Crystal	Space group	Method	Remark	Formation energy [eV/atom]	experiment
CaS2Sn	P4/nmm, tetragonal	MACE-MPA-0 (machine-learned potential)	-	-1.3	-
Ba4CaSr3Te8	R-3m, rhombohedral	r²SCAN	-	-2.1	-
Ni3SbSn2	Cmcm, orthorhombic	DFT-LDA	doubtful: it includes the strain energy of another functional's geometry	-0.2	-
IrRh2	I41/amd	optB88-vdW	doubtful: it includes the strain energy of another functional's geometry	0.0	-
PtCuAg4	C2/m	r²SCAN	-	0.0	-
AlB2FeMn	C2/m, monoclinic	optB88-vdW	doubtful: it includes the strain energy of another functional's geometry	-0.4	-
BCdCl2CsO3Zn	R3, rhombohedral	DFT-LDA	doubtful: it includes the strain energy of another functional's geometry	-1.9	-
NaLa2TlSe3S	Pm	HSE	-	-1.8	-
RbSiH3	P21/m	r²SCAN	-	-0.2	-
Br2ORb4	I4/mmm, tetragonal	MACE-MPA-0 (machine-learned potential)	-	-1.5	-
Heusler AlPd2Ti	Fm-3m, cubic	r²SCAN	-	-0.8	-
Hf5TiZr3	P-62m, hexagonal	HSE	-	0.1	-
Ag5BaZn2	Immm, orthorhombic	r2SCAN+rVV10	doubtful: it includes the strain energy of another functional's geometry	-0.1	-
BiLaO2Te	P21/m, monoclinic	SevenNet-0 (machine-learned potential)	-	-2.0	-
Ga2Mo2Ti	P4/mbm, tetragonal	HSE	doubtful: it includes the strain energy of another functional's geometry	-0.3	-
Ag2HgSiS3Te	Cm	LAK	doubtful: it includes the strain energy of another functional's geometry	-0.3	-
Ir3MoTi4	I4/mmm, tetragonal	HSE	doubtful: it includes the strain energy of another functional's geometry	-0.9	-
Ga4P3Sb	Cm, monoclinic	HSE	-	-0.4	-
Ba4O3	P-43m	N12	-	-2.0	-
GaIn5Sb6	C2, monoclinic	PBEsol+D3(BJ)	doubtful: it includes the strain energy of another functional's geometry	0.0	-
CaZnAl	Imm2	SevenNet-l3i5 (machine-learned potential)	-	-0.3	-
9R-BaO3Si	-	PBEsol+D3	doubtful: it includes the strain energy of another functional's geometry	-3.1	BaO3Si (P212121): formation enthalpy = -1623.6 kJ/mol (298 K)
MnNiSe4	C2/m, monoclinic	PET-OMat-S (machine-learned potential)	doubtful: it includes the strain energy of another functional's geometry	-0.4	-
Al4InP3Sb2	R3m, rhombohedral	GGA-PBEsol	-	-0.3	-